Computed values

InAl2Sb3 [Imm2] by r2SCAN -> computed band gap 1.27 eV
ScTa2Fe9 [C2/m, no. 12], substitutional lead impurity at the tantalum site, 1 of 6 replaced by r2SCAN -> density of states within about 0.4 eV of the Fermi level 0.588 states/eV per atom, spin polarisation near the Fermi level -2.85 %, net spin moment of the cell 54.06 μB, largest spin moment on one atom 2.527 μB
Fe2NiTe2 [Ibam], sheet, 2 layers by LDA -> work function 4.31 eV
ordered ScTe0.5Se0.5 [R-3m, no. 166] by GAM -> density of states within about 0.2 eV of the Fermi level 0.588 states/eV per atom, mean Fermi velocity 3.147 10⁵ m/s